Q: What does HSE06@PBE give for YAlO$_{3}$ (P3m1, #156)?
A: The calculated energy band gap is 4.62 eV.

Task: estimate the HSE06@PBE result for Ga$_{8}$P$_{7}$As (R3, #146).
Answer: calculated energy band gap 0.55 eV